* GdCs5S4 (space group P21212, orthorhombic): PBE total magnetic moment per atom 0.7 μ_B/atom
* SrCaPb (space group Pnma): r²SCAN total magnetic moment per atom 0.0 μ_B/atom